{"formula": "pristine RuAl (110) facet", "case": "Cl atom (bonded to Mo, and to Ru of the surface) of intact adsorbed MoOCl4, coverage = 1.00/nm2", "xc": "r2SCAN on r2SCAN+rVV10 geometries", "remark": "at best metastable, as a reacted form is lower", "Bader atomic charge q(Cl) in the electronic ground state [e]": -0.52, "Q_Bader of Cl (final state, incl. core-hole charge) [e]": -0.04, "Bader electron gain ΔN of the adsorbate in response to core ionization (overestimates the transferred charge)": 0.71}
{"formula": "gaseous YF", "case": "name: yttrium monofluoride", "xc": "ωB97X-D3(BJ)", "distance between Y and F [angstrom]": 1.942}
{"formula": "methylated a-SiO₂ (SiOCH model) with 2.8 Si-CH₃ and 1.4 OH per nm²", "case": "triisobutylaluminium adsorbed, supercell area of 1.45 nm²", "xc": "r2SCAN+rVV10", "remark": "crowded by its periodic images; one patch of a glass that a learned potential made; the slab may have a lower form", "shortest adsorbate–surface Al–O distance (Al of the adsorbate, O of the surface) [angstrom]": 2.02, "net Bader charge on the adsorbed molecule [e]": 0.04}
{"formula": "amorphous In-Ga oxide (In:Ga = 2:1)", "case": "O atom (bonded to 2 In and 1 Ga; 3.33 Å from the defect) (the higher in coupling of 2 such) at an O vacancy holding two H (charge +2; as one H on metal and a hydroxyl; the missing O was bonded to 3 In and 1 Ga; nearest metals In at 2.1 Å, Ga at 2.1 Å, In at 2.4 Å, In at 2.6 Å and In at 3.3 Å)", "xc": "r²SCAN", "remark": "such values missed their lab check; a learned potential made the glass", "¹⁷O C_Q [MHz]": 5.50, "EFG asymmetry parameter η": 0.26}
{"formula": "gas-phase reaction AlMeCl2 + H2O → AlMeCl(OH) + HCl", "xc": "ωB97M(2)//PBE0-D3(BJ)", "remark": "not checked against measurements", "heat of reaction at 298 K (ΔH, negative if exothermic) [kJ/mol]": 17.3}
{"formula": "clean Si₀.₇₅Ge₀.₂₅(001)-(2×1) with ain-plane = a_Si (ε = −1.0%)", "case": "reaction SiH4(g) → SiH3* + H* (dissociative adsorption) at the two atoms of one dimer (bare Si and bare Si), surface supercell of 2.36 nm²", "xc": "r2SCAN+rVV10", "remark": "one random arrangement of the alloy", "zero-point vibrational contribution to the activation energy out of the adsorbed precursor state [eV]": -0.02, "change in the transition-state energy on including ZPE, versus separated reactants [eV]": 0.02, "zero-point energy correction to the adsorption energy before reaction [eV]": 0.04, "zero-point energy correction to the reaction energy from the separated reactants to the product [eV]": 0.06}
{"formula": "a-InZnO (In:Zn = 2:1)", "case": "96 O atoms, defect-free quenched configuration #1", "xc": "HSE06 on r2SCAN geometries", "remark": "such values missed their lab check; a learned potential made the glass", "absolute oxygen-17 quadrupolar coupling C_Q averaged over all oxygen atoms [MHz]": 2.88, "average absolute ¹⁷O NQCC (C_Q) across the 24 sites bonded to 3 metal cations [MHz]": 4.59, "average absolute ¹⁷O NQCC (C_Q) across the 67 sites bonded to 4 metal cations [MHz]": 2.35, "average absolute ¹⁷O NQCC (C_Q) across the 5 sites bonded to 5 metal cations [MHz]": 1.68}
{"formula": "gaseous CoOI", "case": "name: iodooxocobalt", "xc": "binary-encounter-Bethe (BEB) theory on Hartree-Fock orbitals with an ωB97M-V threshold", "remark": "not checked against measurements; its ionization threshold is unsure; Hartree-Fock's electronic state may differ from DFT's", "k_ion (Maxwellian electrons, kBT = 2 eV) [m³/s]": 4.4e-16, "k_ion (Maxwellian electrons, kBT = 3 eV) [m³/s]": 3.1e-15, "k_ion (Maxwellian electrons, kBT = 5 eV) [m³/s]": 1.7e-14, "k_ion (Maxwellian electrons, kBT = 10 eV) [m³/s]": 7.6e-14}
{"formula": "clean Au(111)", "case": "ordered monolayer of the thiol C4H10S (R-SH → RS* + ½ H2, R = butyl), 1-molecule cell, 4.58 molecules/nm²", "xc": "r2SCAN+rVV10 on rev-vdW-DF2 geometries", "remark": "this kind of calculation missed its lab check; without the metal adatoms that real thiolates bind; such changes were mostly too negative; without the herringbone reconstruction", "ΔΦ [eV]": -1.40}
{"formula": "pristine p(2×2)-reconstructed Si(100) with buckled dimers", "case": "Si atom (in H8NSi3; bonded to 2 H and N, and to Si of the surface) of reacted trisilylamine (split into H8NSi3 (on Si) and H (on Si)), coverage = 0.85/nm2", "xc": "r2SCAN ΔSCF on r2SCAN+rVV10 geometries", "remark": "its lab check passed, but had no case like this; other products may be lower", "Si 2p3/2 BE (vs. E_vac of the adsorbate-free surface, one-point calibration to experiment) [eV]": 105.94, "Si 2p3/2 chemical shift referenced to the substrate's own Si 2p3/2 line [eV]": 1.69, "initial-state contribution to the Si 2p3/2 core-level shift relative to the substrate peak [eV]": 0.59, "Si 2p3/2 XPS shift due to final-state effects, measured from the substrate's own peak [eV]": 1.10}
{"formula": "an adlayer of atomic H on Cu(111)", "case": "0.9 nm² cell", "xc": "rev-vdW-DF2", "work function at a coverage of 15.5 per nm² [eV]": 5.10, "mean net charge per adsorbate from Bader analysis, coverage 15.5 per nm² [e]": -0.25, "work function at a coverage of 17.7 per nm² [eV]": 5.02, "mean net charge per adsorbate from Bader analysis, coverage 17.7 per nm² [e]": -0.24}
{"formula": "amorphous 2:1:3 indium-gallium-zinc oxide", "case": "Zn atom (with a share of the trapped electrons; neighbours O at 1.93, 2.03 and 2.17 Å; nearest metal Zn at 2.41 Å; 2.7 Å from the defect) at interstitial H (charge -1; as a hydroxyl; nearest metals Zn at 2.3 Å, Zn at 2.4 Å, Zn at 2.5 Å, In at 2.5 Å and Zn at 2.7 Å)", "xc": "LAK ΔSCF on r2SCAN geometries", "remark": "not checked against measurements; a learned potential made the glass; it may ionize in a larger cell; metals trap two of the electrons, and in HSE06 such forms are almost never as stable as charge +1; includes a lasting rearrangement of the glass; without the cell's charged background, about 0.2 eV higher per unit of positive charge", "Zn 2p core-level shift (CLS) from the mean Zn binding energy in the pristine film [eV]": -0.23}
{"formula": "clean W(110)", "case": "reaction [C5H4N]* + Hf(NMe2)4 → NMe2* + [C5H4N]Hf(NMe2)3* (Hf(NMe2)4 = tetrakis(dimethylamido)hafnium) at a full inhibitor layer of pyridine (bound by pyridine → C5H4N* + ½ H2; 4.7 per nm²), less one molecule per cell,, 1.48 nm² surface unit cell, gas-phase pressure of 10 Pa", "xc": "transition-state theory on optB88-vdW//r2SCAN+rVV10", "remark": "not checked against measurements; from a constrained structure, not a true saddle; the true top may be higher; with estimated vibrations", "log10 of the forward rate constant from the adsorbed state (s⁻¹) at 250 °C": -6.8}
{"formula": "gas-phase reaction Cr(CO)5 → Cr(CO)4 + CO", "xc": "a collision-limit estimate on PBE0-D3(BJ)", "remark": "not checked against measurements", "log₁₀ of the upper-bound high-pressure-limit rate coefficient in s⁻¹ at 200 °C": -0.9, "log₁₀ of the upper-bound high-pressure-limit rate coefficient in s⁻¹ at 300 °C": 2.5, "log₁₀ of the upper-bound high-pressure-limit rate coefficient in s⁻¹ at 400 °C": 4.8}
{"formula": "tetragonal BaTiO₃", "case": "C at an interstitial site, under the most favourable growth conditions for the dopant, Δμ_C = 0 eV relative to the elemental phase", "xc": "r2SCAN with HSE06 band edges", "remark": "the perfect host is probably unstable at 0 K; a lower state may be missing; not checked against measurements", "formation energy at the VBM for charge state -2 [eV]": 11.42, "formation energy with the Fermi level at midgap [eV]": 1.12}
{"formula": "the Σ37 (743)[-111] symmetric tilt grain boundary in fcc Rh", "xc": "r²SCAN", "largest cavity radius, center to nearest nucleus [angstrom]": 2.20}